Ru<sub>3</sub>Mo [I4/mmm] by SCAN+rVV10 → atomic volume 13.9 Å3/atom